{"compound": "ilmenite-type TiNiO3 (0001) surface", "system": "18.4 Å film", "method": "PBEsol+U", "maximum local spin moment [μB]": 1.700}
{"compound": "Mo", "space_group": "Im-3m", "system": "(110) surface, 15.4 Å film", "method": "MACE-MPA-0 (machine-learned potential)", "surface energy γ [J m⁻²]": 2.76, "lab value": "Mo (bcc, Im-3m): mean surface energy = 2.2 J/m²"}
{"compound": "Al2PAs (11-20) surface", "space_group": "R-3m, no. 166", "system": "5.5 Å film", "method": "DFT-PBE", "electronic density of states near the Fermi level (within about 0.2 eV) [states/eV per atom]": 0.570}
{"compound": "AlGaNAs", "space_group": "Pmc21, no. 26", "method": "PW91", "electronic density of states near the Fermi level (within about 0.4 eV) [states/eV per atom]": 0.031}
{"compound": "V2LuYO8", "space_group": "I-4m2, no. 119", "method": "PET-MAD-S 1.6+D3(BJ) (machine-learned potential)", "mean atomic volume [Å³ per atom]": 12.9}
{"compound": "InGaSb2", "space_group": "I-42d", "method": "PBE+D3(BJ)", "incompressibility [GPa]": 46}
{"compound": "Nb2TaC3", "space_group": "P2/m, no. 10", "method": "DFT-PBEsol", "electronic density of states near the Fermi level (within about 0.4 eV) [states/eV per atom]": 0.341}
{"compound": "MgHg4Te5", "space_group": "F222", "system": "Ga substituting for Hg (site 1 of 2), 1 in 12", "method": "DFT-PBEsol", "substitutional energy [eV]": 0.20}
{"compound": "SnO", "space_group": "Pmn21, no. 31", "system": "2D slab, 1 layer", "method": "HSE06@PBE", "E_vac − E_VBM [eV]": 6.04, "lab value": "SnO (P4/nmm): ionisation energy = 4.65 eV (film, p-type, measured in air, photoelectron spectroscopy in air)"}
{"compound": "Ni2Ti2Li3O8", "space_group": "C2/m, no. 12", "system": "Cu dopant on a Ni site (site 1 of 2), 1 in 4", "method": "DFT (LDA)", "remark": "doubtful: the moment doesn't fit the electron count, so bands are partly filled on this k-mesh", "calculated energy of the lowest unoccupied state relative to the highest occupied state [eV]": 0.000}
{"compound": "BiSbTe3", "system": "Sn dopant on a Sb site in a sheet, 1 in 4", "method": "PW91", "work function [eV]": 5.02}
{"compound": "WTeSe", "space_group": "Pm", "method": "DFT-PBE", "electronic density of states near the Fermi level (within about 0.4 eV) [states/eV per atom]": 0.263}
{"compound": "Ag4CuMg3", "space_group": "C222, no. 21", "method": "PET-OMAD-S (machine-learned potential)", "incompressibility [GPa]": 80}
{"compound": "Ga8Se7S", "space_group": "P3m1, no. 156", "system": "neutral antisite S on the Ga sublattice (site 8 of 8), 48-atom cell", "method": "PBE+D3(BJ)", "mean radial shift ⟨Δr⟩ of the defect's first neighbours (negative if inward) [Å]": 0.162, "maximum atomic displacement in the host lattice [Å]": 0.460}
{"compound": "Zn2Mg3O5 (110) surface", "space_group": "I4/mmm, no. 139", "system": "6.4 Å film", "method": "rigid-ion Morse (force field)", "surface energy γ [J m⁻²]": 1.06}
{"compound": "Al4SbAs3", "space_group": "P-43m", "method": "MACE-MPA-0 (machine-learned potential)", "incompressibility [GPa]": 70}
{"compound": "Rh3Hf3SiGe2", "space_group": "P-6, no. 174", "method": "DFT-r2SCAN", "remark": "doubtful: the cell and its end members may not have kept one structure", "ΔH_mix relative to HfRhGe (P-62m) and HfRhSi (P-62m) [meV per atom]": -1.997}
{"compound": "SnMg2O4", "space_group": "Pbam, no. 55", "method": "DFT-PBE", "mean atomic volume [Å³ per atom]": 11.5}
{"compound": "Sn4La2NaKO12", "space_group": "Pmm2, no. 25", "method": "DFT-PBE", "remark": "doubtful", "reciprocal of the direction-averaged inverse hole effective mass [mₑ]": 2.080}
{"compound": "SnGe2", "space_group": "P-3m1, no. 164", "system": "Bi dopant on a Sn site, 1 in 8", "method": "DFT-PBE", "electronic density of states near the Fermi level (within about 0.4 eV) [states/eV per atom]": 0.210}
{"compound": "VTl3S4", "space_group": "I-43m, no. 217", "system": "I dopant on a S site, 1 in 16", "method": "DFT-PBE", "remark": "doubtful: it includes the strain energy of another functional's geometry", "substitutional energy [eV]": 0.59}
{"compound": "MnP-type NiSi (001) surface", "space_group": "Pnma, no. 62", "system": "8.3 Å film", "method": "DFT-PBEsol", "work function [eV]": 4.47, "lab value": "NiSi (Pnma): work function = 4.84 eV (approximate value)"}
{"compound": "WSiGe", "space_group": "Pmmn, no. 59", "method": "PET-OMat-S (machine-learned potential)", "mean atomic volume [Å³ per atom]": 14.5}
{"compound": "Mo2SSe2Te", "space_group": "P3m1, no. 156", "system": "Sb dopant on a Te site (site 2 of 2), 1 in 6", "method": "DFT (LDA)", "remark": "doubtful: it includes the strain energy of another functional's geometry", "substitutional energy [eV]": 0.74}
{"compound": "PdFe (11-20) surface", "space_group": "R-3m, no. 166", "system": "9.5 Å film", "method": "DFT-PBEsol", "electronic density of states near the Fermi level (within about 0.2 eV) [states/eV per atom]": 0.879, "spin polarization around the Fermi energy [%]": -67.91, "maximum local spin moment [μB]": 3.138}
{"compound": "scheelite HfGeO4", "method": "HSE06@PBE", "calculated bandgap [eV]": 6.21}
{"compound": "SnPbSSe", "space_group": "P3m1, no. 156", "method": "PET-OMAD-S (machine-learned potential)", "incompressibility [GPa]": 30}
{"compound": "β-ZrSi", "space_group": "Cmcm", "system": "(010) surface, 5.0 Å film", "method": "WC", "electronic density of states near the Fermi level (within about 0.2 eV) [states/eV per atom]": 0.530}
{"compound": "Ga2CS (11-20) surface", "space_group": "R3m, no. 160", "system": "7.0 Å film", "method": "DFT-PBE", "surface energy γ [J m⁻²]": 0.97}
{"compound": "AlInAsP", "space_group": "Pmm2, no. 25", "system": "neutral interstitial Li, 32-atom cell, from the pure elements", "method": "DFT-PBE", "remark": "doubtful: it includes the strain energy of another functional's geometry", "E_f [eV]": 0.46}
{"compound": "Mn2BaP2 (101) surface", "space_group": "I4/mmm, no. 139", "system": "7.3 Å film", "method": "DFT-PBE", "avg. NN distance rNN [Å]": 2.442, "distance between the top and bottom atomic planes of the slab [Å]": 6.129, "smallest interatomic separation [Å]": 2.241}
{"compound": "BaSrMg2", "system": "(010) film, about 8 Å thick (on the ordered crystal's own axes)", "method": "DFT-PBE", "electronic density of states near the Fermi level (within about 0.2 eV) [states/eV per atom]": 0.982}